Calculated properties

## CsBaInThTe5 (Cmc21, No. 36)
r2SCAN+rVV10 results
formation energy per atom: -1.3 eV per atom

## TlBiF4 (I41/amd, No. 141)
optB86b-vdW results
calculated electronic band gap: 3.5 eV